DFT results

- clean Ru(0001) surface, intact adsorbed Hf(NEtMe)4, coverage 0.63 × 10¹⁴ cm⁻²: r2SCAN on r2SCAN+rVV10 geometries Φ (with adsorbate) 3.41 eV
- clean Mo(110) surface, intact adsorbed EtOH, coverage 0.89 × 10¹⁴ cm⁻²: r2SCAN on r2SCAN+rVV10 geometries Φ (with adsorbate) 3.71 eV